Simulation summary

With the study of a defect (r2SCAN, against HSE06's band edges, with one trapped carrier's self-interaction removed), we obtain for P incorporated on the S sublattice in orthorhombic ZnCd2S3 (Imm2) an energy of formation of the defect with the Fermi energy at the gap centre, in the growth limit that favours it of 0.97 eV. Calculations on tetragonal Mn3MgSr8Ge8O4S24 (I-4) with r²SCAN yield a V/N of 23.6 Å3/atom. With r²SCAN, we obtain for monoclinic In2Rb4S5 (C2) a V/N of 33.1 Å3/atom. Calculations on tetragonal PbTe3 (P-421m) with HSE06+D3 yield a calculated smallest direct band-gap energy E_g,dir of 0.48 eV, a calculated electronic band gap E_g with SOC included of 0.00 eV, a crystal density of 8.28 g/cm3 and an energy above the convex hull of competing phases of 100 meV/atom. Calculations on trigonal Ga4MgLi (P-3m1) with r²SCAN yield a total magnetic moment per atom of 0.00 Bohr magnetons per atom. Calculations on tetragonal GaCd2CuS4 (I-42m) with HSE06 yield a calculated smallest direct band-gap energy E_g,dir of 1.90 eV and a calculated electronic band gap E_g with SOC included of 1.89 eV. Calculations on BaNiIr2 (R3m) with r²SCAN yield an elongation ratio of the Wulff shape of 1, a flatness of the crystal's equilibrium form of 1.52, a largest {hkl} Wulff area fraction of 26 %, a ⟨γ⟩_Wulff of 1.351 J/m^2, a formation energy of a 5 nm nanoparticle of 0.040 eV atom⁻¹ and a sphericity (Wulff construction) of 0.93. Calculations on interstitial Co in Pt2Ge5 (C2/c) with r²SCAN yield a binding energy of a single interstitial Co atom of -0.41 eV, an effective volume of one added cobalt atom of 9.0 Å³ and a change in total cell magnetisation on addition of one cobalt atom of 0.00 μB. With r²SCAN, we obtain for monoclinic CdNa2Ge2Se6 (Cc) a total magnetic moment per atom of 0.00 Bohr magnetons per atom. Calculations on trigonal Sr3Ga3Ge2NbO14 (P321) with r²SCAN yield a ΔH_f of -2.56 eV atom⁻¹. With RPBE, we obtain for La2Rh2In (C2/c) (compare: mixture) a V_RPBE of 24.61 Å3/atom and an energy of formation E_f at the RPBE level of -0.708 eV atom⁻¹. Calculations on monoclinic InZn3CuS5 (Cm) with r²SCAN yield a ΔH_f of -0.82 eV atom⁻¹.